{"compound": "Hf4Ti8Bi3Sb", "space_group": "Cm, #8", "method": "DFT-r2SCAN", "mean Sb–neighbor distance (9 nearest neighbors) [Å]": 2.923, "mean Bi–neighbor distance (9 nearest neighbors) [Å]": 2.954}